DFT results

formula	symmetry	case	theory	remark	result	measured
eta-Mn₃N₂	I4/mmm, #139	-	HSE06	not the ground state	calculated band gap 0.00 eV	-
In5AsSb4	I-4	(100) surface, 5.1 Å film	HSE06	-	IP 4.67 eV	-
Y₂Rh₂Zn(010) surface	C2/c, #15	8.0 Å film	PBEsol	-	density of states within about 0.2 eV of the Fermi energy 0.598 states/eV per atom	-
alpha-ZrSi(110) surface	Pnma, #62	6.6 Å film	r²SCAN+SOC	-	calculated band gap 0.00 eV	bulk ZrSi (B27, Pnma): band gap = 0 eV (metallic, no gap)
Mg2ZrRh	F-43m	Sn substituting for Mg (next to 4 Mg and 4 Zr), 1 in 16	MS-PBEl	doubtful: it includes the strain energy of another functional's geometry	substitutional energy -1.11 eV	-
MgCd₃Te₂Se₂	Cmm2, #35	-	PBEsol	-	hole eff. mass (directional harmonic avg.) 0.216 m0; shear modulus (VRH average) 13.92 GPa; E_VRH 37.81 GPa; highest zone-center phonon frequency of the computed cell 271.2 cm^-1; formation energy referenced to the P4̄3m phases of MgCd₃Te₄ and MgCd₃Se₄ 13.72 meV/atom; Poisson's ratio (Hill) 0.358	-
TaCo₄Al₅(110) surface	P4/mmm, #123	4.0 Å film	HSE06	-	calculated band gap 0.00 eV	-
Sc4MoAl3	I4/mmm	Ti substituting for Sc, 12.5% Ti	HSE03	doubtful: the average over energy may be far from the value at the Fermi level itself, and can even change the other way	density of states within about 0.4 eV of the Fermi energy 0.373 states/eV per atom	-
WMoSTe₃	P3m1, #156	neutral tungsten monovacancy (V(W)) (next to 3 S and 3 Te), 48-atom cell, from the pure elements	optB88-vdW	doubtful: it includes the strain energy of another functional's geometry	formation energy 2.50 eV	-
CdZn₂Se₂Te(112̄0) surface	P3m1, #156	8.4 Å film	PBEsol	-	E_surf 0.31 J m⁻²	-
L12 Pt3Ag	Pm-3m	-	LDA	-	density of states within about 0.4 eV of the Fermi energy 0.922 states/eV per atom	-
Ba₃ReO₆	I4/m, #87	-	r²SCAN	-	cell length a 6.113 Å; unit-cell parameter c 8.965 Å; D_calc 6.883 g/cc; average nearest-neighbor distance 2.149 Å; average nearest-neighbor distance around Ba (CN = 6) 2.761 Å	-
In₂Bi₂Se₅	P3̄m1, #164	neutral antisite indium on the selenium sublattice (In(Se)) (next to 3 Bi and 3 In), 36-atom cell	vdW-DF3-opt1	-	calculated energy gap between occupied and unoccupied states 0.000 eV	-
Ag₇Au₂Cu	Pm, #6	-	r²SCAN	-	average nearest-neighbor distance around Ag (CN = 12) 2.884 Å; average nearest-neighbor distance around Au (CN = 12) 2.885 Å	-
Na₄AgCl₅	C2/m, #12	selenium replacing chlorine (Se(Cl)) (site 2 of 3), 1 in 15	optB88-vdW	-	cell spin magnetic moment 1 μ_B; largest local spin magnetic moment μ_spin 0.781 μ_B	-
LaNiRhSn₂(100) surface	P4/nmm, #129	4.4 Å film	r²SCAN+rVV10	-	electron work function 4.01 eV	-
Ba₂HoTaO₆(110) surface	Fm3̄m, #225	5.9 Å film	PBEsol	-	magnetization M 0.40 μ_B/atom	-
Y₅AgZn₂	Fmmm, #69	calcium replacing yttrium (Ca(Y)) (15-fold site), 1 in 20	PBEsol	-	density of states within about 0.4 eV of the Fermi energy 1.134 states/eV per atom	-
MgMnCr₄Se₈	I4̄m2, #119	cadmium replacing chromium (Cd(Cr)), 1 in 8	r²SCAN+rVV10	-	calculated maximum bandgap in the neighbourhood of the Fermi energy 0.425 eV; calculated energy gap between occupied and unoccupied states 0.000 eV	-
hexagonal PdTe	-	tungsten replacing palladium (W(Pd)), 1 in 16	PBEsol	-	substitutional energy 2.24 eV	-
Ti₃Cu₂O	P4₁32, #213	-	HSE06	-	calculated band gap 0.00 eV	-
ZrPtNi₄	F4̄3m, #216	neutral antisite nickel on the platinum sublattice (Ni(Pt)), 24-atom cell, from the pure elements	LDA	doubtful: it includes the strain energy of another functional's geometry	formation energy 1.34 eV	-
B1 PbSe	-	-	PBEsol+SOC	-	calculated energy gap between occupied and unoccupied states 0.063 eV	-
YFe2GeP	I4mm	(100) surface, 5.8 Å film	LDA	doubtful	electron work function 4.41 eV	-
Zr₄ZnN₃	P6₃/mmc, #194	magnesium replacing zinc (Mg(Zn)), 1 in 6	HSE06	-	substitutional energy 0.49 eV	-
GaAl₅As₆	P4̄m2, #115	germanium replacing gallium (Ge(Ga)), 1 in 4	RS-DDH	doubtful	cell spin magnetic moment 0.500 μ_B; largest local spin magnetic moment μ_spin 0.083 μ_B	-
Ti₄Ru₅Ge	P4/mmm, #123	-	r²SCAN	doubtful	density of states within about 0.2 eV of the Fermi energy 0.196 states/eV per atom	-
SnSi₆C₇	R3, #146	nitrogen replacing carbon (N(C)) (next to 3 Si), 7.14% N	r²SCAN	-	cell length a 8.290 Å; unit-cell parameter c 7.705 Å; average distance from the impurity site to the 3 nearest atoms 1.868 Å; atomic volume change ΔΩ/Ω0 -0.848 %	-
La₄YSn₃(101) surface	I4/mcm, #140	11.1 Å film	TASK	-	density of states within about 0.2 eV of the Fermi energy 0.694 states/eV per atom	-
CaNi₃Si₂	P6/mmm, #191	neutral nitrogen interstitial (Nᵢ), 36-atom cell, from the pure elements	r²SCAN	-	formation energy 0.18 eV	-
RuRh₂CoAl₄	C2/m, #12	-	r²SCAN	-	calculated band gap 0.00 eV	-
CaTl₂O₄	Cmcm, #63	magnesium replacing calcium (Mg(Ca)), 1 in 6	PBEsol	-	substitutional energy 1.74 eV	-